DFT results

nitrogen at an asymmetric Σ75 (3 -4 0)/(2 -11 10) grain boundary with a misorientation of 52.2° in CsCl-type RuAl, lowest-energy solute arrangement identified, 3.0 per nm² by RPBE (remark: not checked against measurements; the solute changed the boundary's structure; a lower structure may exist) -> total segregation energy divided by the number of solute atoms (from the most stable site in bulk RuAl, negative if bound) -0.72 eV